Simulation summary

1. Ge(111) surface with each topmost Ge atom bonded to one H atom, etch step (*Ge)SiHF2 → *GeF + SiHF(g) (SiHF leaving), 1.25 nm² surface cell: HSE06-D3(BJ)//r2SCAN+rVV10 with a CCSD(T) cluster correction (remark: r2SCAN+rVV10 missed its lab check on barriers; the products lie above the transition state; the saddle covers only part of the step; the saddle may be that of another motion) kinetic barrier 2.97 eV, overall barrier height (greatest energy of any state above any preceding one, desorption steps included) 3.61 eV
2. α-cristobalite SiO2(101) at a hydroxyl coverage of 4.9 nm⁻² (one OH per silanol Si), reaction O-Sn(tBu)(NMe2)2* + H2O → O-Sn(tBu)(NMe2)(OH)* + HNMe2 (co-reactant's ligand exchange; following O-H* + Sn(tBu)(NMe2)3 → O-Sn(tBu)(NMe2)2* + HNMe2; the grafted Sn is bonded to one O of the surface), 1.63 nm² supercell: HSE06-D3(BJ)//r2SCAN+rVV10 with a CCSD(T) cluster correction (remark: r2SCAN+rVV10 missed its lab check on barriers) E_a (from the adsorbed state) 0.40 eV, TS energy relative to isolated reactants -0.27 eV, reverse barrier height measured from the adsorbed product state 0.31 eV, overall kinetic barrier (largest E_later − E_earlier over all pairs of states, counting desorption) 0.67 eV